DFT results

Q: What does GW (G0W0 from PBEsol) give for cubic BaTiO<sub>3</sub>?
A: The calculated E<sub>gap</sub> is 3.19 eV.
Experiment gives it a band gap of 3.41 eV (thermal gap from high-temperature equilibrium conductivity (above 600 C), conductivity minimum vs PO2).

Task: estimate the rev-vdW-DF2 result for PbAl<sub>2</sub>HfO<sub>6</sub> (space group P4/mmm) (same cell size and shape as BaAl<sub>2</sub>HfO<sub>6</sub>).
Answer: calculated E<sub>gap</sub> 2.18 eV

Task: estimate the HSE06@PBE result for an isolated sheet of Mo<sub>2</sub>S<sub>3</sub>Te.
Answer: calculated E<sub>gap</sub> 2.03 eV

Q: What does B3LYP give for NaLiGa2Se4 (space group C2221) (+0.5% uniaxial strain along [010])?
A: The calculated E<sub>gap</sub> is 3.19 eV.

Q: What does HSE06 give for B<sub>5</sub>P<sub>3</sub>As<sub>2</sub> (space group R3m) (uniaxial [0001] strain of +3%, laterally clamped)?
A: The calculated E<sub>gap</sub> is 1.65 eV.

Task: estimate the PBEsol result for CoCu2Al (space group P2/m).
Answer: calculated E<sub>gap</sub> 0.00 eV

Task: estimate the r²SCAN+D3(BJ) result for Re<sub>3</sub>NbS<sub>5</sub>Se<sub>3</sub> (space group P3m1).
Answer: calculated E<sub>gap</sub> 0.00 eV

Task: estimate the HSEsol result for SiGe (space group P-6m2).
Answer: calculated E<sub>gap</sub> 0.66 eV
In the lab, Si0.5Ge0.5 (alloy, amorphous) shows an optical gap of 1.43 eV (film, hydrogenated a-Si,Ge:H, about 50 at.% Ge, magnetron sputtered, Tauc plot).

Q: What does r²SCAN give for SnWO<sub>5</sub> (space group Pm)?
A: The calculated E<sub>gap</sub> is 0.80 eV.

Task: estimate the HSE06 result for 3C-SiC (space group F-43m).
Answer: calculated E<sub>gap</sub> 2.25 eV
Experimentally, it has a band gap of 2.23 eV (3C).

Q: What does WC give for Sn<sub>5</sub>GeSi<sub>4</sub> (space group Imm2) (biaxial ε<sub>∥</sub> = -2%, (001) plane)?
A: The calculated E<sub>gap</sub> is 0.16 eV.

Task: estimate the r²SCAN+rVV10 result for TaPt<sub>2</sub>Te<sub>6</sub> (space group C2/m) (at p = 3 GPa).
Answer: calculated E<sub>gap</sub> 0.00 eV